Simulation summary

cubic GaN doped with magnesium to a concentration of 10^16.5 cm⁻³ and annealed at 900 °C after growth at 1000 °C, anion share 1 and a hydrogen pressure of 10^0 bar was studied in our DFT code (r2SCAN) (remark: hydrogen from H2 or its compound with the anion, whichever gives it the lower chemical potential), where its E<sub>F</sub> at 300 K equals 0.211 eV. (Al, Si)-codoped GeO<sub>2</sub> (10^19.8 and 10^17.8 cm⁻³, respectively) grown at 950 °C, an anion share of 1 and a hydrogen partial pressure of 10^0 bar was studied in our DFT code (r2SCAN) (remark: hydrogen from H2 or its compound with the anion, whichever gives it the lower chemical potential), where its E<sub>F</sub> at 300 K equals 0.0182 eV, its acceptor depth equals 0.112 eV, its log10 of the compensating charge density in cm⁻³ equals 15.75, its log10 of the solubility limit in cm⁻³ equals 20.38 and its supersaturation Δμ equals -0.185 eV. Within our DFT code (r2SCAN), a crystal of ZnO with lithium doping of 10^15.5 per cm³, thermally annealed at 950 °C following 1300 °C growth at anion share 1 under hydrogen at 10^0 bar (remark: hydrogen from H2 or its compound with the anion, whichever gives it the lower chemical potential) is found to have an E<sub>F</sub> at 300 K of 0.196 eV, a log10 of the solubility limit in cm⁻³ of 21.21 and a supersaturation Δμ of -2.45 eV. Within VASP (PBEsol), GeO2 with 35% SnO2, doped with 10^15 cm⁻³ Ga, grown at 800 °C with anion share 1 and 10^−1 bar of hydrogen, annealed at 750 °C (remark: hydrogen from H2 or its compound with the anion, whichever gives it the lower chemical potential) is found to have an E<sub>F</sub> at 300 K of 0.276 eV, an acceptor depth of 0.124 eV, a log10 of the solubility limit in cm⁻³ of 20.08 and a supersaturation Δμ of -1.49 eV. Within our DFT code (r2SCAN), a cubic solid solution of 5% GaN in AlN doped with magnesium to 10^17.85 cm⁻³, grown at 1400 °C with an anion share of 1 and a hydrogen partial pressure of 10^−1 bar, and post-annealed at 800 °C (remark: hydrogen from H2 or its compound with the anion, whichever gives it the lower chemical potential) is found to have an E<sub>F</sub> at 300 K of 0.228 eV. Within our DFT code (r2SCAN), GaN with 35% AlN, doped with 10^18 cm⁻³ Zn, grown at 1050 °C with anion share 0.95 is found to have an E<sub>F</sub> at 300 K of 0.235 eV. Within our DFT code (r2SCAN), AlN:Mg ([Mg] = 10^16 cm⁻³, growth temperature 1400 °C, anion share 1) is found to have an E<sub>F</sub> at 300 K of 0.282 eV and a supersaturation Δμ of -2.18 eV. AlN:Be ([Be] = 10^15.5 cm⁻³, growth temperature 1050 °C, anion share 0) was studied in VASP (PBEsol), where its E<sub>F</sub> at 300 K equals 0.906 eV, its log10 of the solubility limit in cm⁻³ equals 16.79 and its supersaturation Δμ equals -0.509 eV.